{"formula": "AuCuSn8(010) surface", "sg": "C222", "case": "slab thickness = 18.3 Å", "xc": "LDA", "work function [eV]": 4.3}
{"formula": "Mn2SbPSe6", "sg": "R3", "case": "freestanding sheet, 1-layer-thick film", "xc": "rVV10", "remark": "doubtful", "work function [eV]": 4.7}
{"formula": "hcp Fe(0001) surface", "case": "slab thickness = 5.8 Å", "xc": "LDA", "remark": "doubtful", "work function [eV]": 5.1, "lab value": "Fe (α, Im-3m): work function 4.5 eV (polycrystal, Richardson value with fitted prefactor, thermionic emission)"}
{"formula": "WMoN2", "sg": "P3m1", "case": "(11-20) surface, 4.4 Å film", "xc": "PBEsol", "work function [eV]": 3.7}
{"formula": "BaMg2N2", "case": "(110) film, about 11 Å thick (on the ordered crystal's own axes)", "xc": "PBE", "remark": "doubtful", "work function [eV]": 2.4}
{"formula": "W2MoSi6", "sg": "C222", "case": "(001) surface, 6.6 Å film", "xc": "r2SCAN", "work function [eV]": 4.2}
{"formula": "PdAuSn2(11-20) surface", "sg": "P-3m1", "case": "slab thickness = 4.2 Å", "xc": "LDA", "work function [eV]": 4.6}
{"formula": "hcp Al(0001) surface", "sg": "P63/mmc", "case": "slab thickness = 11.7 Å", "xc": "MS2", "work function [eV]": 4.1, "lab value": "Al (Fm-3m): work function 4.25 eV (approximate value)"}